First-principles data

ZnNi4O5 (No. 12), (101) slab by DFT-r2SCAN => surface energy σ 1.1 J/m²